HSE06 ΔSCF on r2SCAN+rVV10 geometries run on bare AlN(10-10) surface, C atom (bonded to H, 2 C and Ru; one of 5 alike) of intact adsorbed RuCp2, adsorbed at a surface density of 1.08 × 10¹⁴ per cm² (remark: not checked against measurements; partly dissociated, with a bond stretched by over 18%) finished: core-level C 1s binding-energy shift (relative to C bonded to H, 2 C and Ru in gaseous RuCp2) = 0.80 eV
HSE06 ΔSCF on r2SCAN+rVV10 geometries run on clean amorphous InGaZnO4, C atom (bonded to H and 2 O) of intact adsorbed HCOOH, adsorbed at a surface density of 0.86 × 10¹⁴ per cm² (remark: not checked against measurements; one small patch, and a learned potential made the glass; at best metastable, as a reacted form is lower; less sure, as electrons probably drifted into a level that the hole pulls down) finished: ΔBE(C 1s) vs. C bonded to H and 2 O in HCOOH(g) = -0.37 eV